[r²SCAN] OPrSbZn(001) surface [P4/nmm], outermost layer a half layer of Zn, subsurface Sb: electron work function = 4.66 eV
[r2SCAN+rVV10] InS2Y4(130) surface [Cmcm], outermost layer In, subsurface Y: electron work function = 3.22 eV
[r²SCAN] CsCl-type RhY(100) surface, outermost layer Rh, subsurface Y: electron work function = 4.07 eV
[r²SCAN] Zr5CuBi3 [P63/mcm], (11-20) surface, ending in Zr over 2 Bi: electron work function = 3.93 eV
[r²SCAN] C14 Os2Zr(10-12) surface, outermost layer Zr, subsurface 2 Os, Zr and Os: electron work function = 4.09 eV
[r²SCAN] Al3Ni2Y(10-10) surface [P6/mmm], outermost layer Ni, subsurface Y: electron work function = 3.36 eV
[r2SCAN+rVV10] La3TiBi5 [P63/mcm], (0001) surface, ending in TiBi2 over La3Bi3: electron work function = 3.97 eV
[r²SCAN] AlLa2Zn(001) surface [P4/mmm], outermost layer La, subsurface Al: electron work function = 3.10 eV
[r²SCAN] GaMg4Sr(100) surface [Cmcm], outermost layer GaMg4Sr, subsurface GaMg4Sr: electron work function = 3.45 eV
[r²SCAN] ScGe [Cmcm], (111) surface, ending in Ge over Sc: electron work function = 4.15 eV
[r²SCAN] Sc3Mg3Rh2 [P-62m], (11-20) surface, ending in half a plane of Sc over Sc: electron work function = 3.13 eV
[r²SCAN] In3Ir(111) surface [P4_2/mnm], outermost layer a half layer of In, subsurface In: electron work function = 4.11 eV